Computed values

(CH3)3CNH2 on PF3-precovered Rh(111) (3.0 PF3/nm²) (lateral cell area: 1.01 nm²) was studied in RPBE//rev-vdW-DF2 (remark: the same calculation in rev-vdW-DF2 missed its lab check on clean surfaces), where its ΔE_ads (negative for stable adsorption) equals -0.27 eV and its adsorption energy penalty vs. the clean surface (positive = weaker binding) equals 0.05 eV. Within DD-r2SCAN, the (Mg_Hf + Ti_Hf) complex in monoclinic hafnia (net magnetization 0 μB (q = 0), 1 μB (q = -1), metastable geometry for q = -1) (remark: one charge is never the lowest (negative U)) is found to have a total mass-weighted distortion ΔQ (0/-1) of 1.72 amu^½ Å and a largest atom displacement on changing charge state, 0/-1 of 0.16 angstrom.